First-principles data

crystal & symmetry & system & method & theoretical band gap [eV] \\
\hline
CsAlTe$_{2}$ & Ama2, orthorhombic & - & HSE06 hybrid DFT & 2.9 \\
Be$_{2}$Si$_{2}$P$_{3}$As & Pm, monoclinic & P1 site ordering, fraction of unlike pairs = 50% & DFT (PBEsol) & 0.0 \\